Calculated properties

HISS+SOC gives Hf1 S3 Se3 Zr2 (R3) a calculated lowest direct bandgap of 2.385 eV and a hole effective mass (harmonic mean over directions) of 0.329 m_0. PBEsol gives a (11-20) slab of Ag1 Cl6 Cs1 Te1 (P312) (slab thickness = 10.4 Å) a calculated lowest direct bandgap of 1.758 eV. PBEsol predicts that a (1 0 0) slab of Ca1 S5 Sr4 (I4/mmm) (slab thickness = 4.2 Å) has a calculated lowest direct bandgap of 2.777 eV. HSE06 gives a (11-20) slab of B2 P1 Sb1 (R3m) (slab thickness = 8.6 Å) a calculated lowest direct bandgap of 1.191 eV. r2SCAN predicts that a (1 0 0) slab of As3 Br1 Hg2 (C2/c) (slab thickness = 8.0 Å) has a calculated lowest direct bandgap of 1.903 eV. r2SCAN+D3(BJ) gives a two-dimensional crystal of Cl1 H2 La1 (R-3m) (1L) a calculated lowest direct bandgap of 3.162 eV. r2SCAN predicts that a two-dimensional crystal of F4 In2 Pb1 (I4/mmm) (4L) has a calculated lowest direct bandgap of 1.946 eV. HSE06 predicts that Ca1 Cl1 S1 Tl1 (R3m) has a calculated lowest direct bandgap of 3.845 eV and a hole effective mass (harmonic mean over directions) of 0.686 m_0. TASK gives a (1 1 0) slab of C1 Ge1 Si2 (Fmm2) (slab thickness = 4.9 Å) a calculated lowest direct bandgap of 0.420 eV. HISS predicts that a sheet of SnGeSe2 (P21/c) (2 layers) has a calculated lowest direct bandgap of 2.030 eV and a hole effective mass (harmonic mean over directions) of 0.272 m_0. HSE03 gives a (1 0 0) slab of Ag3 P1 Te4 (Pmn2₁) (slab thickness = 8.6 Å) a calculated lowest direct bandgap of 1.739 eV. TASK predicts that SnSiGe2 (Imm2) has a calculated lowest direct bandgap of 0.267 eV.